crystal & theory & remark & formation energy [eV/atom] & measured \\
\hline
wurtzite boron phosphide & AM05 & doubtful: it includes the strain energy of another functional's geometry & -0.4 & BP (cubic, F-43m): formation enthalpy -29 kcal/mol, or -0.629 eV/atom (295 K, from violet phosphorus) \\